DFT results

r2SCAN+SOC predicts that I substituting for Te in BaAg3Te3 [R-3] (1 in 12) has a density of states N(E) averaged over approximately EF ± 0.4 eV of 0.448 states/eV per atom.